r²SCAN+D4 predicts that the (100) surface of CdZn2O3 in I-4m2 (8.3 Å film) has a conduction band minimum below the vacuum level of 4.77 eV. PBEsol gives a (101) surface slab of Sr<sub>6</sub>Sb<sub>3</sub>O<sub>2</sub> (about 15 Å thick, orientation given in the ordered crystal's axes, with nitrogen in place of the outermost oxygen) a density of states within about 0.2 eV of the Fermi energy of 0.788 states/eV per atom. LDA gives neutral antisite silver on the iridium sublattice in MgIrAgIn intermetallic in F-43m (32-atom simulation cell, with respect to the elemental phases) (remark: doubtful: it includes the strain energy of another functional's geometry) an E<sub>f</sub> of -0.04 eV. HSE06 gives cesium rhenium selenide (Cs<sub>4</sub>Re<sub>6</sub>Se<sub>13</sub>) in C2/c a calculated largest energy gap near the Fermi level of 1.867 eV and a calculated energy gap between occupied and unoccupied states of 1.867 eV. LDA predicts that an I substitutional on S (I_S) (next to 1 Mo and 2 Nb) in NbMo2ReS8 in Pmm2 (site fraction 1/16) has a density of states within about 0.4 eV of the Fermi energy of 0.324 states/eV per atom. LDA gives the (1 1 0) surface of CaMgGa<sub>2</sub> intermetallic in Fm-3m (4.9 Å thick) (remark: doubtful) a work function Φ of 2.78 eV. BEEF-vdW gives the (1 1 0) surface of HfZr<sub>4</sub>Zn intermetallic in P4/mmm (4.4 Å thick) a work function Φ of 4.12 eV. PET-OMat-S (machine-learned potential) predicts that the neutral carbon self-interstitial in Hf<sub>2</sub>Ta<sub>2</sub>C<sub>3</sub>N in Pmmm (32-atom simulation cell, with respect to the elemental phases) has an E<sub>f</sub> of 3.90 eV.